DFT results

tetragonal TiSiC2 in P-4m2, No. 115 (under biaxial strain of -1.6% in the (110) plane) was studied in PBEsol on HSE06 bands with spin–orbit coupling (remark: doubtful), where its 300 K hole mobility μ_p, avg. over crystal directions equals 140.6 cm² V⁻¹ s⁻¹ and its mobility of holes along the normal to the strained plane at T = 300 K equals 121.2 cm² V⁻¹ s⁻¹.
Ca2ZnN2 in I4/mmm was studied in PBEsol on HSE06 bands with spin–orbit coupling, where its 300 K hole mobility μ_p, avg. over crystal directions equals 31.36 cm² V⁻¹ s⁻¹, its basal-plane μ_p at 300 K equals 39.16 cm² V⁻¹ s⁻¹ and its hole mobility parallel to c at T = 300 K equals 15.77 cm² V⁻¹ s⁻¹.